At the DFT-r2SCAN level, triclinic LuMoO4Cl in P-1 (600 K) shows a κ_lat (a axis) of 1.4 W/m·K, a κ_ph ∥ b of 1.6 W/m·K and a κ_L,c of 1.5 W/m·K.